Computed values

formula	space group	theory	highest LO frequency of the IR-active modes [cm^-1]
SrGeOS2	P212121, #19	r2SCAN	834
NaCrF4	P21/c	r2SCAN+U and HSE06	673